According to r2SCAN+U+rVV10, NaHgMnF6 in P2_1 has an E_form of -2.4 eV per atom. At the r2SCAN level, ZnIBr in I-42d shows an E_form of -0.9 eV per atom.